{"formula": "Sc2InGaSe6", "sg": "R3", "xc": "SevenNet-l3i5 (machine-learned potential)", "elastic constant C44 [GPa]": 9.27, "Poisson's ratio (Hill average)": 0.340, "longitudinal speed of sound in a polycrystal [km/s]": 3.257, "transverse speed of sound in a polycrystal [km/s]": 1.602, "elastic Debye temperature [K]": 182.8}
{"formula": "C7HfTi6", "sg": "R-3m, no. 166", "xc": "PET-OMat-S (machine-learned potential)", "elastic constant C44 [GPa]": 167.7, "Poisson's ratio (Hill average)": 0.225, "longitudinal speed of sound in a polycrystal [km/s]": 8.564, "transverse speed of sound in a polycrystal [km/s]": 5.099, "elastic Debye temperature [K]": 766.1}